Relaxed structures from a DFT study of interstitial O near the interface of monoclinic ZrO2(001) on amorphous SiO2

They can include metastable forms and reference structures, such as a clean host or a free molecule. Learned potentials proposed many of the starting structures, and made any amorphous part.

A periodic cell (O178Si39Zr50), relaxed in r2SCAN:
267
Lattice="11.5549 0 0 0.1303 11.6515 0 0 0 26.6745" pbc="T T T"
O 10.624 1.817 0.141
O 0.579 4.079 0.069
O 2.931 8.657 0.103
O 8.055 8.864 0.119
O 3.506 11.375 0.069
O 1.192 6.772 0.195
O 6.294 4.139 0.325
O 2.846 2.255 0.515
O 9.78 5.324 0.53
O 0.636 9.356 0.504
O 7.545 0.225 0.669
Zr 5.772 11.447 0.697
O 5.503 7.023 0.828
Zr 3.568 6.78 1.032
Zr 10.128 9.04 1.004
Zr 0.846 2.208 1.258
Zr 7.901 4.474 1.266
Zr 9.242 0.738 1.442
Zr 4.834 3.167 1.388
Zr 0.185 5.592 1.594
Zr 2.479 10.145 1.558
Zr 6.922 7.994 1.684
O 1.253 0.279 1.807
O 3.722 4.862 1.785
O 8.448 2.666 1.866
O 5.981 9.763 1.919
O 10.792 7.382 2.043
O 5.571 1.428 2.384
O 7.86 6.173 2.485
O 10.262 10.737 2.458
O 0.969 3.778 2.568
O 3.374 8.417 2.602
O 10.963 1.713 2.788
O 1.812 6.292 2.793
O 8.745 8.694 2.762
O 3.969 11.025 2.772
O 6.412 4 2.865
O 10.448 5.109 3.244
O 8.256 0.516 3.35
O 3.609 2.819 3.253
O 1.303 9.775 3.289
O 6.004 7.611 3.546
Zr 7.267 2.275 3.745
Zr 2.711 4.604 3.727
Zr 0.398 11.613 3.713
Zr 9.631 6.991 3.756
Zr 4.95 9.396 3.78
Zr 4.069 1.02 4.049
Zr 11.002 3.343 4.189
Zr 6.435 5.694 4.199
Zr 1.849 7.968 4.151
Zr 8.812 10.342 4.159
O 2.017 0.736 4.447
O 4.425 5.384 4.504
O 6.789 10.087 4.511
O 8.996 2.982 4.593
O 11.387 7.552 4.614
O 5.969 1.282 5.088
O 1.365 3.619 5.129
O 10.699 10.595 5.129
O 8.338 5.935 5.154
O 3.732 8.276 5.194
O 11.3 1.427 5.402
O 2.148 6.079 5.429
O 9.103 8.41 5.427
O 4.477 10.773 5.373
O 6.737 3.763 5.453
O 3.686 2.029 5.943
O 1.435 9.022 5.942
O 10.634 4.404 5.992
O 6.058 6.595 6.103
O 8.428 11.349 6.058
Zr 1.67 1.698 6.337
Zr 8.617 4.032 6.428
Zr 4.018 6.37 6.415
Zr 11.011 8.647 6.41
Zr 6.397 11.01 6.362
Zr 10.065 0.38 6.825
Zr 5.425 2.723 6.766
Zr 0.843 5.069 6.808
Zr 7.811 7.359 6.828
Zr 3.199 9.695 6.78
O 6.815 9.136 7.123
O 2.221 11.486 7.096
O 4.477 4.532 7.173
O 9.183 2.244 7.305
O 11.492 6.876 7.294
O 6.369 1.028 7.746
O 1.713 3.354 7.739
O 8.699 5.663 7.809
O 4.092 7.989 7.818
O 11.032 10.299 7.772
O 0.192 1.245 7.993
O 4.905 10.578 7.967
O 7.153 3.603 8.098
O 2.531 5.929 8.073
O 9.486 8.201 8.101
O 2.055 9.313 8.533
O 4.373 2.415 8.58
O 11.274 4.701 8.661
O 9.085 0.089 8.779
O 6.801 7.07 8.765
Zr 3.442 4.222 9.023
Zr 5.782 8.85 9.005
Zr 1.192 11.148 8.974
Zr 8.04 1.887 9.064
Zr 10.339 6.5 9.123
Zr 4.864 0.584 9.35
Zr 0.258 2.888 9.395
Zr 7.247 5.212 9.534
Zr 2.608 7.58 9.497
Zr 9.499 9.803 9.472
O 2.846 0.196 9.682
O 7.494 9.674 9.721
O 5.217 4.899 9.921
O 0.556 7.153 10.014
O 9.852 2.2 10.19
O 2.092 3.208 10.314
O 6.759 0.842 10.367
O 9.113 5.416 10.425
O 4.495 7.803 10.446
O 0.618 1.025 10.488
O 11.381 10.232 10.469
O 5.212 10.318 10.568
O 7.577 3.307 10.699
O 2.935 5.616 10.655
O 9.814 8.005 10.811
O 4.437 1.607 11.115
O 2.147 8.94 11.093
O 11.389 3.859 11.311
O 9.098 10.735 11.413
Zr 10.362 0.496 11.459
Zr 2.46 1.211 11.522
O 6.814 6.139 11.587
Zr 4.801 5.926 11.707
Zr 0.216 8.328 11.675
Zr 7.048 10.556 11.714
Zr 9.409 3.678 11.918
Zr 6.285 2.225 12.016
Zr 3.91 9.55 11.979
Zr 1.588 4.633 12.058
O 1.536 6.909 12.42
Zr 8.461 7.175 12.443
O 7.346 8.764 12.364
O 2.899 11.198 12.395
O 5.005 3.916 12.52
O 9.072 1.488 12.657
O 0.179 0.431 12.937
O 2.541 2.904 12.901
O 6.69 0.514 13.031
O 9.462 5.376 13.024
O 3.985 7.75 13.057
O 5.357 10.377 13.216
O 3.282 5.418 13.323
O 10.704 7.412 13.317
O 7.507 3.208 13.391
Si 4 3.176 13.606
O 0.486 5.021 13.631
Si 2.687 6.903 13.56
O 4.793 1.729 13.659
O 1.061 9.68 13.91
O 10.012 3.21 13.982
Si 10.718 5.848 13.987
Si 5.273 0.133 14.131
Si 8.696 2.337 14.119
Si 0.468 11.232 14.27
O 8.166 7.128 14.45
O 10.568 10.953 14.942
O 3.96 11.457 14.89
O 2.048 7.396 14.959
O 3.898 3.647 15.108
Si 1.394 8.827 15.325
O 1.32 0.249 15.358
O 6.164 0.225 15.497
O 8.226 1.775 15.564
O 10.569 5.654 15.58
Si 8.197 7.699 15.941
O 8.891 9.178 15.935
Si 2.833 11.251 15.958
O 11.524 8.782 16.065
Si 10.31 9.877 16.144
O 2.479 9.668 16.167
Si 6.847 1.376 16.371
O 6.705 7.827 16.521
O 5.896 2.696 16.578
Si 4.517 3.563 16.587
O 4.711 5.113 17.002
Si 10.303 5.932 17.148
O 8.962 6.826 17.102
O 3.095 0.244 17.372
O 3.36 2.894 17.494
O 10.394 10.626 17.557
O 11.575 6.743 17.739
O 4.493 7.734 17.728
O 7.132 0.745 17.841
Si 6.003 8.348 17.867
O 6.27 9.935 17.948
Si 4.104 6.182 18.059
O 10.145 4.674 18.207
O 2.51 6.046 18.172
Si 2.931 1.56 18.287
O 1.39 1.617 18.753
Si 7.025 11.097 18.797
Si 1.127 6.475 18.877
Si 10.111 10.713 19.143
O 6.568 7.75 19.281
O 8.499 10.682 19.371
O 3.948 1.468 19.521
O 4.812 5.785 19.457
O 10.69 0.411 19.672
Si 10.764 4.416 19.717
O 1.353 7.819 19.729
O 0.572 5.29 19.829
O 10.834 9.476 19.917
Si 0.318 1.475 19.957
O 6.008 11.37 20.032
O 11.12 2.89 20.068
Si 6.069 6.5 20.171
O 7.305 5.487 20.356
Si 0.712 9.037 20.549
O 1.786 10.262 20.514
Si 4.792 0.731 20.67
O 9.748 4.874 20.893
O 1.154 1.033 21.301
O 5.715 1.826 21.409
Si 8.293 5.014 21.544
O 3.656 0.018 21.618
O 5.509 6.905 21.648
Si 2.182 11.36 21.657
O 7.723 3.58 22.118
O 5.224 4.275 22.095
O 0.521 8.606 22.107
Si 6.209 3.018 22.356
Si 5.078 5.767 22.715
O 8.312 6.166 22.713
O 1.727 10.704 23.095
O 3.588 5.885 23.266
Si 0.772 9.417 23.483
O 6.055 2.409 23.863
O 6.066 5.876 23.995
Si 7.487 6.615 24.05
O 10.904 9.878 24.075
O 7.255 8.192 24.312
O 10.23 0.675 24.433
O 1.77 4.61 24.441
O 11.336 2.97 24.501
O 3.562 1.411 24.642
O 1.388 8.465 24.642
O 8.398 10.461 24.585
Si 3.266 5.139 24.675
O 10.867 5.511 24.822
Si 4.858 2.388 24.932
Si 9.922 10.833 24.903
O 4.227 3.868 25.012
Si 0.372 4.34 25.134
Si 11.21 1.591 25.291
O 8.287 6.036 25.342
Si 7.399 9.436 25.358
O 1.16 1.042 25.732
Si 9.824 6.228 25.827
O 6.061 10.217 25.791
O 3.477 6.151 25.863
Si 2.798 1.057 26.03
O 10.261 7.743 26.073
Si 1.429 8.256 26.243
O 5.314 1.799 26.393
O 10.08 10.825 26.524

A periodic cell (O357Si78Zr100, charge +2, net moment 2 μB), relaxed in HSE06:
535
Lattice="11.6852 11.6515 0 -11.4247 11.6515 0 0 0 26.6745" pbc="T T T"
O 0.547 4.123 0.097
O 2.896 8.711 0.122
O -3.524 8.902 0.138
O 8.022 8.906 0.117
O -8.062 11.424 0.116
O 3.486 11.426 0.107
O 0.679 15.776 0.098
O 3.034 20.358 0.143
O -0.945 1.848 0.154
O 1.183 6.819 0.233
O -0.821 13.507 0.171
O 1.316 18.466 0.24
O -5.167 15.828 0.368
O 6.375 15.831 0.354
O 0.604 9.394 0.528
O 2.946 13.957 0.548
O 0.738 21.043 0.535
O -1.813 5.362 0.566
O -8.607 13.954 0.553
O -1.69 17.009 0.554
Zr -5.785 11.489 0.683
Zr 5.767 11.495 0.658
O -3.902 11.934 0.682
O 7.651 11.936 0.653
O 5.468 7.091 0.824
O -6.08 7.089 0.854
Zr 3.546 6.83 1.013
Zr -1.456 9.082 1.012
Zr 3.68 18.48 1.034
Zr -1.328 20.733 0.997
Zr 0.817 2.258 1.27
Zr -3.711 4.524 1.281
Zr 0.947 13.907 1.279
Zr -3.567 16.166 1.294
Zr 9.336 12.447 1.432
Zr -6.628 14.868 1.427
Zr 4.919 14.867 1.409
Zr -2.215 12.443 1.461
Zr 0.149 5.644 1.614
Zr -9.106 10.192 1.586
Zr 2.442 10.19 1.576
Zr 0.279 17.292 1.613
Zr -4.671 8.059 1.705
Zr 6.877 8.056 1.681
O 3.692 4.928 1.813
O -10.199 11.979 1.826
O 1.354 11.979 1.836
O 3.82 16.575 1.819
O -5.618 9.823 1.938
O 5.924 9.818 1.906
O -3.017 14.36 1.891
O 8.529 14.368 1.857
O -0.801 7.427 2.066
O -0.677 19.071 2.054
O 10.211 10.797 2.441
O -5.899 13.134 2.417
O 5.647 13.137 2.388
O -3.741 6.227 2.502
O -1.335 10.794 2.474
O -3.615 17.877 2.492
O 0.928 3.828 2.584
O -8.226 8.463 2.629
O 3.319 8.461 2.61
O 1.056 15.479 2.588
O 8.71 8.737 2.743
O -0.618 1.767 2.789
O 1.757 6.332 2.829
O -2.84 8.743 2.772
O -7.641 11.058 2.83
O 3.906 11.057 2.817
O -0.485 13.412 2.804
O 1.89 17.983 2.83
O -5.039 15.698 2.888
O 6.51 15.706 2.875
O -1.126 5.173 3.27
O 1.265 9.823 3.305
O 8.336 12.222 3.316
O -7.854 14.525 3.271
O 3.694 14.523 3.266
O -1.01 16.811 3.261
O 1.398 21.478 3.302
O -3.213 12.213 3.351
O 5.949 7.655 3.526
O -5.594 7.663 3.551
Zr 2.671 4.656 3.731
Zr -11.187 11.663 3.696
Zr 0.366 11.656 3.711
Zr -4.2 13.967 3.749
Zr 7.354 13.974 3.726
Zr 2.805 16.309 3.734
Zr -1.832 18.689 3.742
Zr -1.959 7.039 3.755
Zr -6.649 9.44 3.792
Zr 4.899 9.437 3.769
Zr 4.151 12.722 4.043
Zr 8.761 10.4 4.11
Zr -7.402 12.723 4.059
Zr -0.591 3.395 4.187
Zr -5.166 5.751 4.202
Zr 1.805 8.014 4.154
Zr -2.785 10.398 4.156
Zr -0.463 15.045 4.193
Zr -5.034 17.404 4.194
Zr 1.937 19.669 4.159
O 4.388 5.424 4.526
O -4.801 10.116 4.534
O 6.738 10.116 4.494
O -9.449 12.441 4.462
O 2.103 12.435 4.469
O 4.516 17.088 4.526
O -2.603 3.064 4.559
O -0.21 7.612 4.63
O -2.466 14.68 4.601
O -0.08 19.263 4.612
O 1.319 3.674 5.144
O -0.904 10.643 5.138
O 10.635 10.652 5.079
O -5.509 12.984 5.098
O 6.038 12.992 5.061
O 1.446 15.321 5.146
O -3.269 5.994 5.162
O -7.875 8.328 5.209
O 3.679 8.324 5.196
O -3.137 17.633 5.152
O -0.282 1.479 5.386
O 2.116 6.119 5.446
O -2.486 8.452 5.438
O -7.097 10.805 5.402
O 4.448 10.803 5.384
O -0.158 13.119 5.406
O -4.727 15.451 5.448
O 6.821 15.461 5.436
O 2.243 17.774 5.448
O -2.363 20.1 5.407
O -7.785 13.731 5.947
O 3.765 13.731 5.939
O -0.96 4.442 5.999
O 1.395 9.062 5.955
O -3.171 11.423 6.019
O 8.367 11.417 5.952
O -0.832 16.1 5.991
O 1.523 20.717 5.951
O -5.532 6.664 6.105
O 6.021 6.663 6.087
Zr 1.628 1.748 6.326
Zr 6.365 11.053 6.317
Zr 1.758 13.399 6.323
Zr -2.987 4.093 6.386
Zr 3.987 6.403 6.403
Zr -0.581 8.69 6.397
Zr -5.188 11.053 6.351
Zr -2.849 15.736 6.401
Zr 4.111 18.076 6.416
Zr -0.46 20.348 6.379
Zr 10.125 12.079 6.734
Zr 5.499 14.433 6.735
Zr 0.8 5.104 6.806
Zr -3.783 7.418 6.824
Zr -8.403 9.74 6.784
Zr 3.159 9.735 6.767
Zr -1.401 12.068 6.798
Zr -6.047 14.424 6.75
Zr 0.922 16.771 6.804
Zr -3.643 19.064 6.806
O 6.811 9.204 7.144
O -9.362 11.546 7.097
O 2.187 11.533 7.106
O 4.438 4.572 7.192
O -4.741 9.208 7.175
O 9.215 13.926 7.191
O 4.565 16.239 7.184
O -0.114 6.913 7.298
O -2.28 13.935 7.304
O 0.013 18.574 7.285
O -5.117 12.727 7.736
O 6.399 12.733 7.684
O -0.454 22.034 7.678
O 1.675 3.403 7.754
O -2.895 5.727 7.819
O -7.5 8.047 7.821
O 4.05 8.034 7.809
O -0.551 10.353 7.775
O 1.79 15.06 7.754
O -2.786 17.374 7.799
O 0.137 1.3 8.001
O -6.685 10.613 7.992
O 4.873 10.605 7.961
O 0.28 12.941 7.999
O -4.308 15.296 8.043
O 7.248 15.318 8.047
O 2.505 5.967 8.069
O -2.088 8.26 8.104
O 2.63 17.625 8.077
O -1.964 19.918 8.076
O 2.034 9.359 8.541
O 2.158 21.033 8.543
O 9.03 11.754 8.554
O -7.095 14.094 8.582
O 4.448 14.115 8.569
O -0.217 16.392 8.647
O -0.299 4.753 8.67
O 6.728 7.099 8.726
O -2.461 11.731 8.672
O -4.806 7.113 8.751
Zr -10.437 11.21 8.926
Zr 1.153 11.184 8.934
Zr 8.143 13.563 8.95
Zr 3.364 4.229 9.003
Zr -5.804 8.895 9.006
Zr 5.759 8.895 8.978
Zr -3.461 13.514 8.961
Zr 3.523 15.928 9.007
Zr -1.245 6.544 9.088
Zr -1.089 18.247 9.11
Zr -6.679 12.253 9.344
Zr 4.928 12.269 9.279
Zr 0.173 2.917 9.413
Zr 9.469 9.939 9.381
Zr 0.354 14.609 9.374
Zr -4.245 16.915 9.444
Zr -4.38 5.265 9.478
Zr 2.598 7.606 9.453
Zr -2.057 9.864 9.465
Zr 2.66 19.286 9.487
O -8.677 11.89 9.729
O 2.932 11.865 9.694
O -4.049 9.643 9.819
O 7.475 9.628 9.776
O -6.244 16.562 9.918
O 5.297 16.601 9.916
O -1.822 2.464 9.952
O 0.556 7.183 9.985
O 0.68 18.819 9.966
O -1.658 13.819 10.226
O -0.085 21.882 10.237
O 2.037 3.197 10.341
O -4.772 12.493 10.332
O 6.781 12.539 10.293
O 2.171 14.914 10.323
O -7.095 7.821 10.44
O 4.464 7.809 10.434
O -2.388 17.065 10.407
O -2.522 5.456 10.454
O -0.194 10.278 10.469
O 0.724 12.732 10.486
O 0.487 0.997 10.603
O 2.896 5.621 10.632
O -6.331 10.304 10.587
O 5.209 10.321 10.551
O -3.963 14.955 10.562
O 7.563 14.995 10.594
O 3.015 17.313 10.674
O -1.718 8.02 10.781
O -1.64 19.631 10.785
O 2.142 8.949 11.1
O -7.063 13.291 11.116
O 4.511 13.304 11.075
O 2.265 20.584 11.145
O 9.04 11.073 11.174
O -0.203 3.906 11.304
O -0.103 15.57 11.268
O -2.442 10.967 11.355
Zr -0.963 12.235 11.531
Zr 2.562 12.881 11.495
O -4.794 6.199 11.601
Zr 0.207 8.293 11.621
Zr 7.125 10.588 11.645
Zr -9.084 12.858 11.593
O -4.645 17.848 11.59
Zr -2.243 3.677 11.663
Zr 4.783 5.951 11.652
Zr -4.428 10.56 11.713
Zr -2.164 15.415 11.679
Zr 4.879 17.643 11.683
Zr -5.252 13.899 11.831
Zr 6.326 13.918 11.835
Zr 0.244 19.996 11.752
Zr -7.679 9.544 11.943
Zr 3.877 9.594 11.928
Zr 10.83 11.65 11.885
Zr 1.588 4.619 12.04
Zr 1.685 16.315 12.059
O 7.574 8.889 12.441
O -8.478 11.239 12.397
O 2.957 11.248 12.398
O 1.497 6.908 12.451
Zr -3.091 7.093 12.479
O -3.939 8.843 12.453
O -6.409 15.53 12.534
O 5.152 15.545 12.528
Zr -2.961 18.821 12.493
O 1.6 18.593 12.596
O -0.357 21.585 12.729
O 2.563 2.916 12.902
O -4.138 12.416 12.936
O 7.366 12.382 12.926
O 9.821 13.318 12.906
O 2.675 14.563 12.877
O -7.545 7.778 13.05
O 0.442 11.997 12.956
O -1.761 13.524 12.976
O -2.068 5.074 13.117
O 3.95 7.864 13.067
O -6.028 10.636 13.146
O 5.468 10.662 13.1
O -3.841 14.843 13.119
O 7.828 14.783 13.107
O -0.934 7.243 13.233
O -10.73 12.273 13.206
O -2.019 16.695 13.179
O -0.861 18.816 13.245
O 3.324 5.478 13.264
O 3.416 17.102 13.307
Si 2.695 6.942 13.545
O 4.903 13.289 13.622
Si -7.404 14.768 13.595
Si 4.133 14.799 13.577
Si 2.847 18.597 13.624
O 0.511 4.912 13.651
O -6.637 13.265 13.655
Si 8.413 13.391 13.72
O 0.569 16.503 13.655
Si -3.197 13.5 13.762
Si -0.83 5.723 13.971
O 1.128 9.638 13.988
Si -0.754 17.337 14.002
Si 0.495 11.163 14.307
Si -6.385 11.722 14.293
Si 5.123 11.745 14.252
O 1.71 21.529 14.296
O -3.428 6.981 14.446
Si -10.737 11.343 14.52
O -3.278 18.724 14.458
O -0.996 10.875 14.89
O 2.082 7.365 14.982
O 3.803 11.195 14.96
O -7.623 11.134 15.099
O 10.867 11.081 15.108
O -7.499 15.238 15.09
O 4.064 15.246 15.079
O 2.409 19.112 15.094
O 8.272 13.324 15.336
Si 1.363 8.747 15.39
O -5.285 11.934 15.437
O -3.277 13.441 15.374
O 1.385 11.838 15.472
O 6.167 11.909 15.456
O -0.994 5.508 15.566
O -0.903 17.152 15.598
Si 1.74 20.511 15.576
O 9.045 9.201 15.714
O -2.708 9.113 15.811
O -9.918 12.011 15.764
Si -3.358 7.619 15.917
Si -3.129 19.41 15.901
O -0.117 8.664 15.999
O -0.369 14.15 16.03
O 0.201 20.379 16.029
Si -1.295 9.793 16.087
Si 2.711 11.146 16.119
Si -0.971 21.514 16.11
O 0.687 14.679 16.181
Si -8.642 11.185 16.337
Si 6.965 13.023 16.306
Si -4.579 13.069 16.328
O 2.326 9.59 16.376
O -4.824 7.768 16.545
O 6.832 7.936 16.532
O 6.079 14.375 16.53
O -5.494 14.395 16.561
Si 4.682 15.218 16.561
Si -6.882 15.253 16.572
O -9.069 9.651 16.695
O 4.703 5.166 16.91
O 4.833 16.769 16.957
Si -1.214 5.865 17.132
O -2.525 6.805 17.062
O -2.332 18.588 17.069
Si -1.087 17.568 17.153
O 3.23 11.881 17.43
O -1.223 10.518 17.508
O 3.547 14.515 17.457
O -8 14.593 17.52
O 10.392 10.449 17.594
O -8.009 11.943 17.595
O 0.094 6.65 17.671
O 4.587 7.747 17.705
O 7.299 12.385 17.749
O 0.26 18.291 17.671
O -7.016 7.72 17.754
O -4.248 12.396 17.752
Si -5.508 8.334 17.884
Si 6.089 8.367 17.885
O -5.238 9.924 17.924
Si 4.161 6.208 18.032
O 6.303 9.957 17.996
Si 4.288 17.818 18.072
O -1.405 4.653 18.229
O 2.575 6.098 18.218
Si 3.084 13.236 18.31
O -1.326 16.37 18.258
O 2.708 17.68 18.268
Si -8.374 13.303 18.405
O 1.546 13.326 18.749
O 1.486 1.615 18.763
Si -4.523 11.125 18.753
Si 7.061 11.143 18.797
Si 1.15 6.454 18.874
Si 1.287 18.085 18.896
Si -1.452 10.705 19.099
Si 10.139 10.694 19.158
O 6.638 7.734 19.284
O -4.939 7.762 19.299
O 4.92 5.743 19.375
O -3.058 10.737 19.355
O 8.528 10.762 19.388
O 5.066 17.382 19.414
O -0.701 12.061 19.533
O 4.095 13.179 19.54
O 10.893 12.056 19.573
Si -0.768 4.391 19.734
O 1.278 7.807 19.726
O -7.425 13.364 19.691
Si -0.673 16.066 19.747
O 1.418 19.444 19.735
O 0.595 5.267 19.817
O 0.709 16.906 19.835
Si 0.373 1.458 19.933
O -0.746 9.498 19.921
O -5.575 11.462 19.93
Si 0.444 13.129 19.921
O 6.038 11.464 20.006
O -0.339 14.524 20.046
O -0.605 21.148 20.016
O -0.387 2.866 20.052
Si -5.429 6.499 20.177
Si 6.122 6.475 20.155
O -4.182 5.515 20.389
O -4.072 17.123 20.384
O -9.745 10.211 20.528
O 1.778 10.231 20.506
Si 0.677 9.032 20.558
Si 0.837 20.666 20.589
Si -6.596 12.438 20.715
Si 4.926 12.418 20.684
O -1.772 4.828 20.928
O -1.646 16.517 20.956
O -10.25 12.642 21.283
O 1.26 12.654 21.26
O -5.611 13.404 21.543
O 5.827 13.492 21.466
Si -3.223 5.012 21.585
O -6.056 6.909 21.621
O 5.487 6.866 21.601
Si -9.345 11.326 21.648
Si 2.172 11.343 21.632
O -7.744 11.65 21.582
O 3.775 11.665 21.578
Si -3.104 16.673 21.596
O 0.481 8.623 22.118
O -6.182 15.894 22.105
O 5.357 15.95 22.107
O 0.672 20.237 22.146
O 7.852 15.245 22.151
O -3.674 15.252 22.192
Si -5.177 14.667 22.429
Si 6.335 14.695 22.391
Si 5.074 5.746 22.693
O -3.21 6.169 22.748
Si 5.203 17.444 22.712
O -3.103 17.852 22.732
O -9.795 10.693 23.095
O 1.723 10.706 23.076
O 3.586 5.866 23.248
O 3.717 17.568 23.271
Si 0.75 9.442 23.488
Si 0.915 21.081 23.502
O 6.164 14.105 23.901
O -5.488 5.923 23.98
O -5.358 14.118 23.953
O -5.365 17.554 23.967
Si -4.063 6.645 24.058
O -0.659 9.934 24.084
Si -3.953 18.303 24.05
O -0.504 21.574 24.074
O -4.292 8.223 24.32
O 7.227 8.225 24.311
O 10.362 12.361 24.446
O -0.224 3.008 24.525
O 1.744 4.67 24.469
O -1.209 12.372 24.466
O -0.089 14.66 24.531
O 1.873 16.337 24.469
O -3.165 10.494 24.596
O 8.404 10.477 24.566
Si 3.249 5.178 24.679
O 1.352 8.501 24.663
O -7.867 13.101 24.686
O 3.661 13.107 24.672
Si 3.378 16.844 24.684
O 1.507 20.146 24.683
O -0.717 5.544 24.859
Si -1.647 10.875 24.919
Si 9.921 10.863 24.896
O -0.591 17.192 24.853
Si -6.584 14.089 24.982
Si 4.954 14.088 24.953
O 4.322 15.564 25.023
O -7.23 15.559 25.052
Si 0.352 4.382 25.161
Si 0.483 16.038 25.161
Si -0.353 1.628 25.307
Si 7.389 9.474 25.345
Si -0.231 13.287 25.322
O -3.293 6.07 25.368
Si -4.162 9.467 25.366
O -3.168 17.731 25.353
O -5.496 10.256 25.801
O 6.061 10.277 25.77
O -10.272 12.746 25.767
O 1.27 12.744 25.779
O 3.459 6.211 25.85
Si -1.76 6.258 25.861
Si -1.638 17.908 25.85
O 3.598 17.852 25.876
O -1.32 7.77 26.113
Si -8.636 12.756 26.072
Si 2.91 12.759 26.067
O -1.193 19.419 26.104
Si 1.397 8.299 26.264
Si 1.536 19.947 26.281
O -6.149 13.496 26.448
O 5.398 13.498 26.417
O -1.504 10.858 26.541
O 10.053 10.851 26.519
